Computed values

When the reaction Al(CH3CH(CH2)CH3)Cl2* → AlCl2* + CH3CH(CH2)CH3* on Al-terminated Ni2Al3(10-11) is calculated with RPBE//rev-vdW-DF2 (remark: this method puts whole depositions too far uphill), the reaction energy relative to isolated adsorbed species, without coadsorbate interactions is 0.19 eV.
When the band of the bend of OH bonded to Hf (one mode per cell) at the reacting site before the step O-H* + TaCl5 → O-TaCl4* + HCl on hydroxylated m-HfO2(-111) surface (OH coverage: 2.3 nm⁻² terminal, 2.3 nm⁻² bridging) (cell area 1.3 nm²) is calculated with r²SCAN+rVV10, the share of the assigned vibration in the band is 79 %.
When an Ag_{Zr} center in monoclinic zirconium(IV) oxide (space group P2_1/c, #14) (charge +2, spin 1/2, about C1 symmetry, nucleus: O with 1 Ag at 2.02 Å and 2 Zr at 2.18 to 2.26 Å, 2.63 Å from the atom with the most spin) is calculated with DD-PBE0 on HSE06 geometries (remark: a lower, rearranged state exists), the isotropic ¹⁷O hyperfine constant A_iso is -7.16 MHz, the ¹⁷O dipolar hyperfine coupling T (A∥ = a_iso + 2T) is -8.43 MHz, the ¹⁷O quadrupole coupling constant is -11.6 MHz and the net unpaired spin inside the atomic Voronoi polyhedron is 0.050 electrons.
We ran r²SCAN+rVV10 on perovskite SrTiO3 with 2 Na for Sr and 2 Nb for Ti in 8 formula units (one quasi-random cell, stress-free) (remark: not checked against measurements) and found that its energy measured from the phase-separated perovskites 0.75 SrTiO3 + 0.25 NaNbO3 is 61.9 meV per formula unit.
When gaseous Cu(MeCp) (name: (methylcyclopentadienyl)copper) is calculated with ωB97M-V//ωB97X-D3(BJ) (remark: not checked against measurements), the EA (adiabatic) is 0.71 eV.
When a 5-atom cluster of niobium on an α-cristobalite SiO2(101) slab terminated with 4.9 single silanols nm⁻² (adsorbed without reacting with the surface) is calculated with GGA-PBEsol (remark: the same calculation in r2SCAN+rVV10 missed its lab check; may include a change of the surface itself; rests on an intact structure that is metastable against reacting with the surface; the flat form isn't level), the energy change on going from the flat-lying to the heaped or upright form is -1.67 eV.
We ran HSE on an Ag_{Al} center in wurtzite aluminium nitride (charge +1, spin 3/2, about C3v symmetry, nucleus: Ag with 4 N at 2.12 to 2.13 Å, part of the defect and with the most spin) (remark: transition-metal guests' couplings missed their lab check; the orbital term is left out, and may be large) and found that its b(¹⁰⁷Ag) (A∥ = a + 2b) is 0.60 MHz.
We ran r²SCAN on a Cl_{i} center in Al8SbAs7 (space group F-43m, #216) (chemically ordered alloy) and found that its nearest-neighbour distance d_NN of Cl (neighbour: Al), charge +1 is 2.20 Å and its nearest-neighbour distance d_NN of Cl (neighbour: Al), charge -1 is 2.44 Å.
We ran rev-vdW-DF2 on the band of the Si-O stretch of OH bonded to Si (mixed with the motion of the slab's own bonds; bend of OH bonded to Si; one mode per cell) at the reacting site after the step H2O(g) → OH* + H* (at the two atoms of one dimer (bare Si and bare Ge)) on clean Si(001)-2×1 (2.4 nm² cell) (remark: the product may have lower forms) and found that its average length of the stretching bonds is 1.673 Å.
We ran DD-PBE0 on HSE06 geometries on the P_{Si}–P_{Si} pair in zircon-type ZrSiO4 (spin-1/2 center with charge +1, near-Cs symmetry) (remark: this charge is never the stable one) and found that its N↑ − N↓ summed over all O atoms is 0.22 electrons, its N↑ − N↓ summed over all P atoms is 0.01 electrons, its N↑ − N↓ summed over all Si atoms is 0.02 electrons and its N↑ − N↓ summed over all Zr atoms is 0.75 electrons.
We ran ωB97M-V/SMD//B3LYP-D4 with 12 explicit outer waters on the monocation [Pb(C2H7O7P2)(H2O)4]⁺ in water solution (pentagonal pyramidal, singlet, ligand bound by 2 phosphoryl O, protonated at alcohol O and phosphoryl O ×3; ligand, in any protonation state: 1-hydroxyethane-1,1-diphosphonate) and found that its total outer-water charge (IAO) is 0.33 e.
When polar orthorhombic (Pca21) HfO2 with La on 6.25% of the cation sites and Nb on 6.25% of the cation sites ((001) film at 0% biaxial strain, one quasi-random Hf28La2Nb2O64 cell, lowest unconstrained path found for polarization reversal in 32 formula units) is calculated with r²SCAN+rVV10, the average volume per cation in the transition-state structure is 33.74 Å³ and the calculated E_g (at the transition state) is 3.52 eV.